DFT results

formula  case  functional  remark  shortest O–Hf bond [Å]  d_max(O–Hf) [Å]  length of the O-Ti bond to the adsorbed species [Å]
fluorinated monoclinic HfO2(001), with 7.6 bridging F per nm²  surface O atom (bonded to 2 Hf, and to Ti of the adsorbate; 0.2 Å below the adsorbate-free surface's top heavy atom) beside intact adsorbed TiCl4, coverage 0.95 per nm²  r2SCAN+rVV10  one of several forms of this termination; the surface is metastable, as it has a lower form  2.07  2.08  1.90